1. Mg2GaAl2 (P2/m): mBEEF volume 18.3 Å³ per atom
2. TiIrZnAl (F-43m, #216): PBEsol volume 14.1 Å³ per atom
3. GaTaO4 (Cmmm), +2% uniaxial strain along [010]: MS2 volume 11.1 Å³ per atom
4. AgRhF4 (Cmmm, #65): HSE06+D3(BJ) volume 14.8 Å³ per atom
5. CoNi5 (P4/mmm, #123), +0.8% axial strain in the [110] direction: MACE-MPA-0 (machine-learned potential) volume 11.0 Å³ per atom
6. Be3Cd2Zn2Se7 (R3m): optB86b-vdW volume 22.0 Å³ per atom
7. InGa5AlAs7 (R3m): PBEsol volume 23.4 Å³ per atom
8. MgScInGa (Pmmm): r²SCAN volume 19.9 Å³ per atom
9. Cd2HgMgSe4 (Pmm2): PBEsol volume 27.8 Å³ per atom
10. Ti4TaRu3Al2 (P4mm, #99): PBEsol volume 15.0 Å³ per atom
11. Ba2HgIn (Fm-3m): r2SCAN+D4 volume 37.2 Å³ per atom
12. Hg2SSe (I41/amd), at 2 GPa: r²SCAN volume 21.7 Å³ per atom
13. Ti6Al3C2N (Cm, #8): PBEsol volume 13.4 Å³ per atom
14. Al2CO (P-4m2): AM05 volume 11.1 Å³ per atom
15. Fr4Na4Te3Se (I4mm, #107), +3% axial strain in the [110] direction: PBEsol volume 39.1 Å³ per atom
16. HfIn3 (Fmmm, #69): HSE06 volume 22.1 Å³ per atom
17. SrAlF6 (Fm-3m), +1.2% biaxial strain in the (001) plane: r²SCAN volume 19.0 Å³ per atom
18. YScGa2N4 (C2/m, #12): r2SCAN+D3(BJ)-ATM volume 11.4 Å³ per atom
19. MoSi2-type Au2Al (I4/mmm, #139), +2% (110) biaxial strain: EAM (force field) volume 17.7 Å³ per atom
20. Ti2Si (P-62m, #189): PET-OMat-S (machine-learned potential) volume 15.8 Å³ per atom
21. NbCuAl (P4/nmm, #129): r2SCAN+SOC volume 15.3 Å³ per atom
22. Ti3WRu2 (P4/mmm, #123): HSE06 volume 14.8 Å³ per atom
23. Cs5F4Cl (C2/m, #12): r2SCAN+D3(BJ)-ATM volume 29.5 Å³ per atom
24. ScSeCl (Pmmn, #59): PET-OMat-S+D3(BJ) (machine-learned potential) volume 24.3 Å³ per atom